Calculated properties

| crystal | symmetry | system | functional | result |
|---|---|---|---|---|
| NiScB₂ | Pnma, #62 | - | r2SCAN | bulk modulus 194 GPa |
| Fe₁₃Ge₂(010) | P1̄, #2 | - | r2SCAN | surface energy 1.99 J/m² |
| ZnO | - | silver interstitial (Agᵢ) | the study of a defect (r²SCAN, against HSE06's band edges) | defect's formation energy in mid-gap, under the growth that favours it 3.11 eV; interstitial's formation energy in mid-gap, from its element 3.11 eV |
| MnLaSbO₆ | P312, #149 | - | r2SCAN | bulk modulus 152 GPa |